{"compound": "phenakite-type dilithium molybdate", "lab value": "density 3.03 g/cm³ (single crystal)", "method": "r²SCAN+U", "density [g/cm³]": 3.07, "energy above competing phases [meV/atom]": -58}
{"compound": "BaMg3ZnTe5 (barium magnesium zinc telluride)", "space_group": "P213, cubic", "method": "r2SCAN", "density [g/cm³]": 4.42, "energy above competing phases [meV/atom]": 64, "cohesive energy [eV/atom]": 3.11}
{"compound": "Hf3Nb6C8 (hafnium niobium carbide)", "space_group": "P-31m, trigonal", "method": "r2SCAN", "density [g/cm³]": 9.43, "energy above competing phases [meV/atom]": -13, "cohesive energy [eV/atom]": 7.83, "states at Fermi level [per eV per atom]": 0.17}
{"compound": "Rh-Bi compound RhBi", "space_group": "P4/nmm, tetragonal", "lab value": "RhBi (P63/mmc): density 12.5 g/cm³ (powder, 293 K, annealed at 250 C, immersion in CCl4)", "method": "r2SCAN", "density [g/cm³]": 9.79, "energy above competing phases [meV/atom]": 92, "cohesive energy [eV/atom]": 3.96, "states at Fermi level [per eV per atom]": 0.28}
{"compound": "Na3TlLa3YSe8", "space_group": "R-3m", "method": "r²SCAN+rVV10", "density [g/cm³]": 5.17, "energy above competing phases [meV/atom]": 15, "cohesive energy [eV/atom]": 4.68}
{"compound": "Ba2PtH2 (barium platinum hydride)", "space_group": "Pnma, orthorhombic", "system": "without spin polarization", "method": "r2SCAN", "density [g/cm³]": 6.43, "cohesive energy [eV/atom]": 3.52}
{"compound": "Cs6Ta5Nb(O2)F34", "space_group": "P1", "method": "r²SCAN+rVV10", "density [g/cm³]": 4.92, "energy above competing phases [meV/atom]": 35, "cohesive energy [eV/atom]": 5.28}
{"compound": "Cu6IrO8", "space_group": "Immm", "method": "r2SCAN", "density [g/cm³]": 6.79, "energy above competing phases [meV/atom]": 87, "cohesive energy [eV/atom]": 4.27, "states at Fermi level [per eV per atom]": 0.10}
{"compound": "Zr7Ni2As8", "space_group": "Pm", "method": "r2SCAN", "density [g/cm³]": 6.63, "energy above competing phases [meV/atom]": 67, "cohesive energy [eV/atom]": 5.34, "states at Fermi level [per eV per atom]": 0.42}
{"compound": "SrIr2P2 (strontium iridium phosphide)", "space_group": "Pnma, orthorhombic", "method": "r²SCAN+rVV10", "density [g/cm³]": 10.56, "energy above competing phases [meV/atom]": 228, "cohesive energy [eV/atom]": 5.64, "states at Fermi level [per eV per atom]": 0.09}
{"compound": "CaAc2ZrTe6", "space_group": "P21/c", "method": "r²SCAN+rVV10", "density [g/cm³]": 6.46, "energy above competing phases [meV/atom]": 37, "cohesive energy [eV/atom]": 4.72}
{"compound": "SrMnO3 (strontium manganite)", "space_group": "C2221, orthorhombic", "method": "r²SCAN+U", "density [g/cm³]": 5.42, "energy above competing phases [meV/atom]": -31}